Simulation summary

At the r2SCAN (VASP) level, Ti substituting for Al at the (111) coherent twin boundary in Al (aluminium) [No. 225] shows a relaxation volume Ω_rel in the bulk-like region distant from the fault of 1.0 Å^3.
At the hybrid DFT (HSE06) level, F on O's site next to interstitial H in alpha-quartz SiO2 [P3221] (in its lowest form at each charge) (remark: not checked against measurements) shows a V_rel (q = 0) of 26.6 Å^3, a rate of change of formation energy with (001) in-plane biaxial tensile strain at charge 0 of -103 meV/%, a minimum ∂E_form/∂ε over orientations, uniaxial tension along [100] with lateral relaxation, charge state 0 of -65 meV/% and a highest slope of formation energy vs. tensile strain among defect orientations, uniaxial stress along [100], charge 0 of -23 meV/%.
At the hybrid DFT (HSE06) level, a missing Ge atom in alpha-quartz germanium(IV) oxide [No. 152] (in its lowest form at each charge) (remark: depends on the cell's size; not checked against measurements) shows a relaxation volume of the defect with charge -2, electron chemical potential at the VBM of -35.8 Å^3, a relaxation volume for q = -2, E_F at the CBM of -53.8 Å^3, a ∂E^f/∂ε_biax, (001) plane, tensile ε > 0, q = -2, E_F = VBM of 171 meV/%, a lowest slope of formation energy vs. tensile strain among defect orientations, uniaxial stress along [100], charge -2, Fermi level at the valence band maximum of -72 meV/% and a max ∂E_form/∂ε for [100] uniaxial stress, tension positive, maximum taken over orientations, charge state q = -2, ε_F = VBM of 176 meV/%.
According to hybrid DFT (HSE06), interstitial H in rutile tin(IV) oxide [No. 136] (in its lowest form at each charge) (remark: not checked against measurements) has a relaxation volume of the defect with charge +1, electron chemical potential at the VBM of 2.1 Å^3, a relaxation volume for q = +1, E_F at the CBM of 10.9 Å^3, a ∂E^f/∂ε_biax, (001) plane, tensile ε > 0, q = +1, E_F = VBM of -33 meV/%, a lowest slope of formation energy vs. tensile strain among defect orientations, uniaxial stress along [100], charge +1, Fermi level at the valence band maximum of -35 meV/% and a max ∂E_form/∂ε for [100] uniaxial stress, tension positive, maximum taken over orientations, charge state q = +1, ε_F = VBM of 21 meV/%.
According to DD-r2SCAN, interstitial N adjacent to a C substitutional in diamond cubic elemental silicon [No. 227] (in its lowest form at each charge) has a relaxation volume of the defect with charge +1, electron chemical potential at the VBM of -18.2 Å^3, a relaxation volume for q = +1, E_F at the CBM of -20.9 Å^3, a minimum dE_f/dε over defect orientations for biaxial tensile strain in the (001) plane, q = +1, E_F at the VBM of 48 meV/%, a maximum dE_f/dε over defect orientations for biaxial tensile strain in the (001) plane, q = +1, E_F at the VBM of 330 meV/%, a lowest slope of formation energy vs. tensile strain among defect orientations, uniaxial stress along [110], charge +1, Fermi level at the valence band maximum of 10 meV/% and a max ∂E_form/∂ε for [110] uniaxial stress, tension positive, maximum taken over orientations, charge state q = +1, ε_F = VBM of 223 meV/%.
According to DFT (r2SCAN), As on Hf's site in monoclinic HfO2 [P21/c] (in its lowest form at each charge) (remark: not checked against measurements) has a relaxation volume of the defect with charge +1, electron chemical potential at the VBM of -3.7 Å^3, a relaxation volume for q = +1, E_F at the CBM of -2.9 Å^3, a ∂E^f/∂ε_biax, (001) plane, tensile ε > 0, q = +1, E_F = VBM of 233 meV/% and a strain derivative of the defect formation energy under uniaxial tension along [100], charge state +1, Fermi level at the VBM of 65 meV/%.
At the DD-r2SCAN level, F on O's site next to interstitial H in ZrSiO4 [I41/amd] (in its lowest form at each charge) (remark: not checked against measurements) shows a V_rel (q = 0) of 2.2 Å^3, a rate of change of formation energy with (001) in-plane biaxial tensile strain at charge 0 of -1 meV/%, a minimum ∂E_form/∂ε over orientations, uniaxial tension along [100] with lateral relaxation, charge state 0 of -7 meV/% and a highest slope of formation energy vs. tensile strain among defect orientations, uniaxial stress along [100], charge 0 of 6 meV/%.
According to hybrid DFT (HSE06), interstitial H in zinc blende ZnS [No. 216] (in the lowest form on its migration path) (remark: not checked against measurements) has a relaxation volume of the defect with charge -1, electron chemical potential at the VBM of 3.8 Å^3 and a relaxation volume for q = -1, E_F at the CBM of -6.3 Å^3.
At the hybrid DFT (HSE06) level, Os at the In position in bixbyite diindium trioxide (in its lowest form at each charge) (remark: an unsure charge correction; not checked against measurements) shows a relaxation volume of the defect with charge +3, electron chemical potential at the VBM of 0.6 Å^3 and a relaxation volume for q = +3, E_F at the CBM of 18.4 Å^3.
At the DFT (r2SCAN) level, Co on Zr's site in Al3Zr [I4/mmm] (D023 structure) (remark: it's magnetic in only some functionals) shows a relaxation volume in a 200-site supercell of -9.2 Å^3, a distance from the point-defect atom to the closest aluminum atom of 2.48 Å, an off-center displacement of the Co defect atom of 0.58 Å, a QTAIM charge of the Co defect atom of -1.55 e and a Co defect site moment along the supercell's total magnetic moment of 1.04 μB.
According to hybrid DFT (HSE06), a Mg substitutional in diamond (carbon) (in its lowest form at each charge) has a relaxation volume of the defect with charge -2, electron chemical potential at the VBM of 11.2 Å^3, a relaxation volume for q = -2, E_F at the CBM of 9.4 Å^3, a ∂E^f/∂ε_biax, (001) plane, tensile ε > 0, q = -2, E_F = VBM of -576 meV/% and a strain derivative of the defect formation energy under uniaxial tension along [110], charge state -2, Fermi level at the VBM of -285 meV/%.
According to DFT (r2SCAN), the V_Si–H complex in IrSi (iridium monosilicide) [No. 62] (H next to 2 Ir) (remark: rough, from a coarse k-mesh) has a trace of the relaxation volume tensor of -3.6 Å^3.